Computed values

SrMgPdAg (R3m), (11-20) surface, 4.6 Å film / hybrid DFT (HSE06) / D(E) averaged from about 0.2 eV below to about 0.2 eV above E$_{F}$ 0.341 states/eV per atom
CV2, (110) film, about 7 Å thick, with Cr for the outermost V / DFT-PBEsol / D(E) averaged from about 0.2 eV below to about 0.2 eV above E$_{F}$ 0.902 states/eV per atom / near-E$_{F}$ spin polarization 10.44 % / maximum site-projected spin moment 0.913 μ_B
YMnSiN (No. 129), (100)-oriented surface, film thickness 7.2 Å / DFT (LDA) / D(E) averaged from about 0.2 eV below to about 0.2 eV above E$_{F}$ 0.520 states/eV per atom / near-E$_{F}$ spin polarization -12.34 % / maximum site-projected spin moment 2.952 μ_B
PtNi2Cu3 (Cm), (010) surface, 6.5 Å film / DFT-PBEsol / D(E) averaged from about 0.2 eV below to about 0.2 eV above E$_{F}$ 1.060 states/eV per atom / near-E$_{F}$ spin polarization -46.47 % / maximum site-projected spin moment 0.558 μ_B
Sc$_{2}$Mo$_{2}$C$_{3}$ (No. 12) / DFT (r2SCAN) / D(E) averaged from about 0.2 eV below to about 0.2 eV above E$_{F}$ 0.346 states/eV per atom
MnCu2In (Fm-3m), (110) surface, 6.5 Å film / hybrid DFT (HSE06) (remark: doubtful) / D(E) averaged from about 0.2 eV below to about 0.2 eV above E$_{F}$ 0.367 states/eV per atom
LiMgPdSn (No. 216) / DFT-PBEsol / D(E) averaged from about 0.2 eV below to about 0.2 eV above E$_{F}$ 0.269 states/eV per atom / average electron speed at the Fermi level 9.778 10⁵ m/s
La4Ir2Rh (C2/m), (110) surface, 12.2 Å film / hybrid DFT (HSE06) / D(E) averaged from about 0.2 eV below to about 0.2 eV above E$_{F}$ 0.570 states/eV per atom
Ru$_{2}$CoNiGe$_{4}$ (No. 8), (010)-oriented surface, film thickness 3.7 Å / DFT-PBEsol / D(E) averaged from about 0.2 eV below to about 0.2 eV above E$_{F}$ 1.021 states/eV per atom
Zr$_{6}$GaBi$_{2}$ (No. 189), (10$\bar{1}$0)-oriented surface, film thickness 19.9 Å / hybrid DFT (HSE06) / D(E) averaged from about 0.2 eV below to about 0.2 eV above E$_{F}$ 0.493 states/eV per atom
AuInBi (No. 156) / WC (remark: doubtful) / D(E) averaged from about 0.2 eV below to about 0.2 eV above E$_{F}$ 0.401 states/eV per atom
LuPtSn (P-62m), (10-10) surface, 19.1 Å film / HISS / D(E) averaged from about 0.2 eV below to about 0.2 eV above E$_{F}$ 0.358 states/eV per atom
In$_{2}$BiTe (No. 63), (001)-oriented surface, film thickness 9.2 Å / DFT (r2SCAN) / D(E) averaged from about 0.2 eV below to about 0.2 eV above E$_{F}$ 0.300 states/eV per atom
CrFe$_{2}$Rh (No. 139), (100)-oriented surface, film thickness 5.4 Å / DFT (r2SCAN) (remark: doubtful) / D(E) averaged from about 0.2 eV below to about 0.2 eV above E$_{F}$ 0.681 states/eV per atom / near-E$_{F}$ spin polarization -29.88 % / maximum site-projected spin moment 3.799 μ_B
MgAgCu (No. 129) / DFT-PBEsol / D(E) averaged from about 0.2 eV below to about 0.2 eV above E$_{F}$ 0.310 states/eV per atom / G$_{VRH}$ 42.64 GPa / isotropic Young's modulus in the Voigt–Reuss–Hill (VRH) scheme 110.0 GPa / c$_{11}$ 125.9 GPa / c$_{12}$ 66.89 GPa / c$_{13}$ 75.37 GPa
Fe$_{7}$Ni$_{3}$, (100) slab, film thickness ~13 Å, {110}-oriented with respect to the parent cubic axes, Ru in place of the outermost Fe / DFT (r2SCAN) / D(E) averaged from about 0.2 eV below to about 0.2 eV above E$_{F}$ 0.772 states/eV per atom / near-E$_{F}$ spin polarization -64.65 % / maximum site-projected spin moment 2.982 μ_B